DFT results

Formula	Symmetry	System	Functional	Remark	Result
ZrTiS$_2$Se$_2$	P2/m	2D form, 2 monolayers	DFT-LDA	-	energy of cleavage 0.3 J/m2
Ca2GeS4	Fddd	-	MACE-MPA-0 (machine-learned potential)	-	lowest optical-branch frequency at the BZ center (negative for an imaginary mode) 67.37 cm⁻¹
Sc2Co2Zn	-	(100) film, about 10 Å thick (on the ordered crystal's own axes), with Fe for the outermost Co	DFT (PBEsol)	-	mean nearest-neighbour distance 2.430 Å; geometric thickness (center to center of the outermost atoms) 7.882 Å; shortest interatomic distance between a substituted site and the remainder of the film 2.427 Å
TaW4S8Se2	P1	-	rVV10	doubtful: the average over energy may be far from the value at the Fermi level itself, and can even change the other way	density of states N(E) averaged over approximately E$_F$ ± 0.4 eV 0.263 states/eV per atom
Ta$_2$NbRu$_4$Co$_5$	Pm	neutral vacancy on the cobalt sublattice (next to 4 Co, 2 Nb, 4 Ru and 2 Ta), supercell of 24 atoms	DFT (PBEsol)	-	density of states N(E) averaged over approximately E$_F$ ± 0.4 eV 1.127 states/eV per atom
full-Heusler FeCo$_2$Ga	-	antimony-for-cobalt substitution, 1 of 16 replaced	BEEF-vdW	doubtful: it includes the strain energy of another functional's geometry	energy of substitution 2.9 eV
La$_3$Au$_2$As$_4$(110)	C2/m	7.9 Å slab	DFT (PBEsol)	-	density of states N(E) averaged over approximately E$_F$ ± 0.2 eV 0.376 states/eV per atom
MgRh$_2$Bi$_4$(10$\bar{1}$1)	R$\bar{3}$m	11.6 Å slab	r2SCAN meta-GGA	-	mean nearest-neighbour distance 2.765 Å; geometric slab thickness excluding atomic radii 10.35 Å; shortest interatomic distance 2.646 Å
YNi4Ga2Al	R-3m	-	PET-OMat-S (machine-learned potential)	-	mean atomic volume 14 Å^3/atom
In$_3$GaP$_2$As$_2$	Fmm2	-	HSE06 hybrid DFT	-	theoretical largest spacing between adjacent energy levels near the Fermi level 1.002 eV; theoretical highest occupied to lowest unoccupied eigenvalue gap 1.002 eV
FrLuSe$_2$	R$\bar{3}$m	-	PET-MAD-S 1.6+D3(BJ) (machine-learned potential)	-	lowest optical-branch frequency at the BZ center (negative for an imaginary mode) 34.98 cm⁻¹
VMo$_2$CrN$_4$(11$\bar{2}$0)	P3m1	5.5 Å slab	r2SCAN meta-GGA	-	density of states N(E) averaged over approximately E$_F$ ± 0.2 eV 0.650 states/eV per atom
TaRuAu	I4mm	(110) surface, 9.3 Å film	N12	-	workfunction 4.6 eV
Cd$_3$Hg$_3$S$_2$Se$_4$	P1	-	PET-OMAD-S (machine-learned potential)	-	G$_{Hill}$ 14.18 GPa; modulus of elasticity (Hill average) 39.07 GPa; highest Γ-point phonon frequency of the simulation cell 263.9 cm⁻¹; ΔH$_{mix}$ relative to Cd$_3$SSe$_2$ (Cc) and Hg$_3$SSe$_2$ (Cc) 1.113 meV/atom; Poisson's ratio (Voigt–Reuss–Hill average) 0.377; polycrystalline P-wave velocity 3.278 km/s
TiCo$_2$Ge	Fm$\bar{3}$m	-	HSE06 hybrid DFT	-	density of states N(E) averaged over approximately E$_F$ ± 0.2 eV 0.122 states/eV per atom; spin polarisation of the electronic states near the Fermi level 99.98 %; maximum atom-resolved spin moment 1.387 μB
CsKIn$_2$F$_6$	R3	-	vdW-DF	-	hole eff. mass (directional harmonic avg.) 2.124 m0; G$_{Hill}$ 8.47 GPa; modulus of elasticity (Hill average) 23.24 GPa; highest Γ-point phonon frequency of the simulation cell 422.6 cm⁻¹; Poisson's ratio (Voigt–Reuss–Hill average) 0.372; polycrystalline P-wave velocity 3.227 km/s